DFT results

Within r2SCAN+SOC, the Zn<sub>Mg</sub> defect in Mg<sub>2</sub>Sc<sub>6</sub>CO (No. 225) (1 in 6) is found to have a substitution energy E<sub>sub</sub> of -0.74 eV.
Within GGA-PBEsol, the Si<sub>Ga</sub> defect in yttrium cobalt gallium germanide (Y<sub>2</sub>Co<sub>4</sub>GaGe<sub>3</sub>) (No. 115) (1 in 4) is found to have a substitution energy E<sub>sub</sub> of -0.81 eV.
Within r2SCAN+D3(BJ)-ATM, the Bi<sub>W</sub> defect in ZnWO<sub>4</sub> (zinc tungstate) (No. 13) (1 in 8) (remark: doubtful: it includes the strain energy of another functional's geometry) is found to have a substitution energy E<sub>sub</sub> of 8.08 eV.
Vanadium replacing Ta (site 2 of 2) in tantalum tungsten molybdenum selenide (Ta<sub>2</sub>WMoSe<sub>8</sub>) (No. 156) (1 in 6) was studied in rVV10, where its substitution energy E<sub>sub</sub> equals 0.20 eV.
The Au<sub>Cu</sub> defect in intermetallic HfCu<sub>2</sub> (No. 191) (1 in 24) was studied in optB88-vdW (remark: doubtful: it includes the strain energy of another functional's geometry), where its substitution energy E<sub>sub</sub> equals -0.52 eV.
Within r2SCAN+SOC, the In<sub>Mg</sub> defect (14-fold site) in intermetallic Mg<sub>2</sub>Au<sub>4</sub>AgZn (No. 123) (1 in 8) (remark: doubtful: it includes the strain energy of another functional's geometry) is found to have a substitution energy E<sub>sub</sub> of 0.78 eV.
The P<sub>O</sub> defect (3-fold site) in Pb<sub>3</sub>O<sub>4</sub> (red lead) (No. 55) (1 in 16) was studied in GGA-PBEsol, where its substitution energy E<sub>sub</sub> equals 3.99 eV.
The Pd<sub>Ag</sub> defect in intermetallic AgCuAl<sub>3</sub> (No. 164) (1 in 8) was studied in DFT-LDA (remark: doubtful: it includes the strain energy of another functional's geometry), where its substitution energy E<sub>sub</sub> equals -2.14 eV.
Within PET-MAD-S 1.6 (machine-learned potential), the Zn<sub>Al</sub> defect (next to 8 Al, 1 Mo, 1 Ti and 2 W) in intermetallic TiWMoAl<sub>9</sub> (No. 42) (1 in 27) is found to have a substitution energy E<sub>sub</sub> of 0.19 eV.
The Al<sub>Ga</sub> defect (next to 4 N) in Ga<sub>2</sub>NP (No. 160) (1 in 16) was studied in BEEF-vdW, where its substitution energy E<sub>sub</sub> equals -1.49 eV.
Within DFT-LDA, the Ga<sub>Hg</sub> defect (site 2 of 2) in Cd<sub>4</sub>Hg<sub>2</sub>Se<sub>5</sub>Te (No. 156) (1 in 6) (remark: doubtful: it includes the strain energy of another functional's geometry) is found to have a substitution energy E<sub>sub</sub> of -0.24 eV.
The Au<sub>Pd</sub> defect (site 1 of 3) in Pd<sub>4</sub>Ni<sub>2</sub>Ge<sub>2</sub>Si (No. 38) (1 in 16) was studied in r²SCAN, where its substitution energy E<sub>sub</sub> equals 1.00 eV.
V substituting for Ti in Zr2TiC3 (I4/mmm) (1 in 5) was studied in HSE, where its substitution energy E<sub>sub</sub> equals 1.32 eV.
Pt substituting for Co in Co2FeAl (Fm-3m) (1 in 16) was studied in SevenNet-0 (machine-learned potential), where its substitution energy E<sub>sub</sub> equals -0.50 eV.
Sr substituting for Ba (6-fold site) in Ba2Ca2PBiO (I4mm) (1 in 10) was studied in optB88-vdW (remark: doubtful: it includes the strain energy of another functional's geometry), where its substitution energy E<sub>sub</sub> equals -0.06 eV.
N substituting for P (next to 3 Nb and 3 Ta) in TaNbMoP3 (P3m1) (1 in 12) was studied in r²SCAN, where its substitution energy E<sub>sub</sub> equals 1.11 eV.